Within HSE06, interstitial Pt in diamond cubic Si (charge-neutral) (remark: from a small supercell, whose images affect the defect strongly; rough, as an atom is too loosely held to be harmonic) is found to have an on-site force constant of Pt along the softest direction of 0.8 eV/Å², an on-site force constant of Pt along the intermediate principal axis of 11.0 eV/Å² and a Pt self-force constant along the stiffest principal axis of 11.0 eV/Å².
Within CCSD(T)//PBE0-D3(BJ), the gas-phase reaction [CdMe2]2 → 2 CdMe2 (remark: not checked against measurements; the dimer is a loose pair) is found to have a heat of dissociation at 298 K of 11.5 kJ mol⁻¹.
An oxygen divacancy in o-HfO2 (Pca2_1) (lowest-energy structure taken separately for each charge) was studied in HSE06 (remark: the pair may not be bound; an unsure charge correction; not checked against measurements), where its Ω_rel for q = +4 with E_F at the valence-band maximum equals 0.3 Å^3 and its ΔV_rel (q = +4, E_F = E_C) equals 5.9 Å^3.
Within r²SCAN+rVV10, one HCl molecule in hydrogenated amorphous silicon carbide (SiC:H) with 42% H (modelled as Si40C44H60) (at one cell's bottleneck, centred 1.55 Å from the nearest atom of the undisturbed glass, closest contact H to H 1.39 Å) (remark: the glass is a bond-switching model; for the intact gas, which may also react with the glass) is found to have a length of the diffusive jump over the energy barrier of 3.9 Å, a largest net host-atom displacement for the hop across the barrier of 0.7 Å, an energy barrier for that single jump from its higher-energy side at coarser settings of 0.29 eV and a ΔE‡ for that one hop from the deeper to the shallower site (coarser settings) of 0.97 eV.
The reaction Ca* + F* + CH3COOH(g) → Ca(CH3COO)* + HF(g) at a top Ca atom (originally bonded to 7 F) on (111) surface of CaF2 (lateral cell area of 1.52 nm²) was studied in r²SCAN+rVV10 (remark: not checked against measurements), where its reaction energy of the ligand's uptake equals 0.14 eV.
a 4-atom Mn cluster on bare AlN(10-10) (lowest form found, unreacted with the surface) was studied in PBEsol (remark: the same calculation in r2SCAN+rVV10 missed its lab check; its magnetic state differs between methods; the flat form isn't level), where its per-atom dissociation energy of the supported cluster into isolated adatoms equals 0.60 eV, its reaction energy for cluster(N) → cluster(N−1) + isolated adatom, all adsorbed equals 0.97 eV, its binding energy per atom relative to free atoms (positive = bound) equals 2.95 eV and its energy to split into supported clusters of 2 and 2 atoms equals 0.63 eV.
The reaction O-H* + AlMe2Cl → O-AlMeCl* + CH4 (first ligand exchange) on amorphous Ta2O5 with 4.7 OH per nm² (1.27 nm² cell) was studied in rev-vdW-DF2//r²SCAN+rVV10 (remark: r2SCAN+rVV10 missed its lab check on barriers; one patch of a glass that a learned potential made), where its TS energy vs. separated reactants equals -1.44 eV and its backward barrier from the adsorbed products equals 0.72 eV.
the reaction Cu(hfac)(vtms)(g) + 3 Al(C2H5)3(g) → CuAl2(s) + Al(C2H5)2(hfac)(g) + vtms(g) + 7 C2H4(g) + 7/2 H2(g) (hfac: hexafluoroacetylacetonate, vtms: vinyltrimethylsilane, SiC5H12) was studied in ωB97M-V with measured sublimation enthalpies and rev-vdW-DF2's formation energy of the solid (remark: this method missed its lab check), where its reaction enthalpy at 298 K equals 3.28 eV.